Calculated properties

According to rev-vdW-DF2, tetragonal CuWTi2 [P4/mmm] has a mean density of states in a window of roughly ±0.4 eV centred on EF of 0.995 states/eV per atom.

According to hybrid DFT (HSE06), a (10-10)-oriented rhombohedral GaF3 surface (4.3 Å film) (remark: doubtful: the cells may differ in a second way, such as a distortion that only some of them made, so their differences needn't come from the stated change) has an electron affinity (EA) of 4.54 eV.

According to DFT (r2SCAN), orthorhombic ordered Sc0.75Al0.25N [Pmmn] has a ΔHf of -1.94 eV per atom.

At the HISS level, HfGa2-type Al2Ti shows a mean density of states in a window of roughly ±0.4 eV centred on EF of 0.302 states/eV per atom.

At the hybrid DFT (HSE06) level, tetragonal GaZn4Pt5 [P4/mmm] shows a calculated band gap of 0.00 eV.

At the hybrid DFT (HSE06) level, a neutral missing Sb atom (site 2 of 6) in triclinic Ga4In3AsSb6 [P1] (28-atom cell) shows a calculated HOMO-LUMO energy gap ΔEHL of 0.000 eV.

According to DFT (r2SCAN), a (0001)-oriented rhombohedral Ag3Sc2Mg2 surface [R-3m] (14.2 Å film) has an average nearest-neighbor distance ⟨dNN⟩ of 2.791 Å, a distance between the top and bottom atomic planes of the slab of 12.80 Å and a shortest interatomic distance d_min of 2.698 Å.

At the DFT (r2SCAN) level, a (010)-oriented orthorhombic BiInCuCo surface [Pmc2_1] (16.4 Å film) shows a mean density of states in a window of roughly ±0.2 eV centred on EF of 0.739 states/eV per atom.

According to DFT (PBEsol), the (11-20) surface of Y2SbTe [R-3m] (6.5 Å film) has a vacuum work function of 3.53 eV.

According to hybrid DFT (HSE06), tetragonal CuIrSc2 [P4/mmm] has a mean density of states in a window of roughly ±0.4 eV centred on EF of 0.461 states/eV per atom.

According to r²SCAN+D3(BJ), monoclinic W4S6TeSe [Pm] has a calculated band gap of 0.92 eV.

According to hybrid DFT (HSE06), chalcopyrite MgSiAs2 has a second-order elastic constant C44 of 47.38 GPa, a Hill-averaged Poisson ratio of 0.290, a polycrystalline longitudinal sound velocity of 5.534 km/s, a transverse wave speed cT in a polycrystalline solid of 3.009 km/s and a Debye temperature derived from elastic moduli of 349.7 K.

At the DFT (PBEsol) level, a (11-20) film of Ag3Al (about 9 Å thick, with Zn for the outermost Ag) shows an average nearest-neighbor distance ⟨dNN⟩ of 2.651 Å, an out-of-plane distance between the outermost atoms of 7.070 Å and a dNN between a substituted site and the rest of the film of 2.625 Å.

At the DFT (LDA) level, neutral antisite Ge on the Ir sublattice in triclinic IrGeSe [P-1] (36-atom cell, from the pure elements) (remark: doubtful: it includes the strain energy of another functional's geometry) shows a defect formation energy of 2.39 eV.

According to r²SCAN+D3(BJ)-ATM, a neutral Si vacancy in Ti5GaSi2 [I4/mcm] (32-atom cell) has a mean density of states in a window of roughly ±0.4 eV centred on EF of 1.060 states/eV per atom.

At the DFT (PBEsol) level, triclinic CoLaN3 [P-1] shows a ΔHf of -0.63 eV per atom.